{"compound": "HCOOH on the (111) surface of rhodium precovered with 9.9 CO species per nm²", "system": "1.01 nm² cell", "method": "rev-vdW-DF2", "shortest adsorbate-to-substrate O–Rh bond distance [Å]": 2.14, "max. O-C bond length (adsorbate) [Å]": 1.31, "intra-adsorbate C–H bond length [Å]": 1.10, "intra-adsorbate O–H bond length [Å]": 0.99}